Calculated properties

At the DFT (PBEsol) level, Co4 Ir2 Ta1 Ti1 (#25) shows a lattice constant a of 3.657 Å, a lattice constant b of 3.671 Å, a lattice constant c of 7.370 Å, a density of 14.25 g/cm³, a mean distance to the nearest neighbour of 2.557 Å and a mean distance from Ta to its 12 nearest neighbours of 2.582 Å.
At the DFT (r2SCAN) level, W incorporated on the Sc sublattice in In1 N1 Sc2 Y1 (#10) (1-in-12 replacement) shows a lattice constant a of 4.505 Å, a lattice constant b of 4.427 Å, a lattice constant c of 4.765 Å, a mean distance from the doped site to its 2 nearest neighbours of 2.233 Å and a change in volume per atom of -1.334 %.
At the DFT (r2SCAN) level, NaNi2In2 (P-1) shows a lattice constant a of 3.912 Å, a lattice constant b of 4.870 Å, a lattice constant c of 5.655 Å, a density of 6.211 g/cm³, a mean distance to the nearest neighbour of 2.563 Å and a mean distance from Na to its 14 nearest neighbours of 3.303 Å.
According to DFT (r2SCAN), C1 Ge3 Si4 (#115) has a lattice constant a of 3.700 Å, a lattice constant c of 10.58 Å, a density of 3.925 g/cm³, a mean distance to the nearest neighbour of 2.247 Å and a mean distance from Ge to its 4 nearest neighbours of 2.342 Å.
At the r2SCAN+rVV10 level, Sb substituting for W (site 1 of 2) in NbW3Se8 (Imm2) (1 in 6) shows a lattice constant a of 3.422 Å, a lattice constant b of 26.07 Å, a lattice constant c of 5.895 Å, a mean distance from the doped site to its 6 nearest neighbours of 2.711 Å and a change in volume per atom of 4.446 %.
At the DFT (r2SCAN) level, Cu2 Ru1 Ta1 (#139) shows a lattice constant a of 3.639 Å and a lattice constant c of 8.170 Å.
At the DFT (r2SCAN) level, Zn substituting for Sn in CaPd2Sn (P63/mmc) (1 in 8) shows a lattice constant a of 4.540 Å, a lattice constant c of 9.241 Å, a mean distance from the doped site to its 6 nearest neighbours of 2.656 Å and a change in volume per atom of -1.159 %.
According to DFT (r2SCAN), P substituting for Al in rhombohedral LaAlO3 (R-3c) (7.14% P) has a lattice constant a of 5.354 Å, a lattice constant c of 13.12 Å, a mean distance from the doped site to its 6 nearest neighbours of 1.729 Å and a change in volume per atom of -0.495 %.